Simulation summary

Calculations on the Σ57 (774)[1-10] symmetric tilt grain boundary in bcc W with DFT-r2SCAN (remark: not checked against measurements) yield a work of separation from the relaxed surface energies of the pristine crystal of 4.88 J/m^2 and a bulk cleavage energy on the grain boundary planes of 7.82 J/m^2.
Calculations on the Σ33 (225)[1-10] symmetric tilt grain boundary in rock-salt TiN with DFT-r2SCAN (remark: not checked against measurements) yield a work of separation from the relaxed surface energies of the pristine crystal of 2.83 J/m^2 and a bulk cleavage energy on the grain boundary planes of 5.61 J/m^2.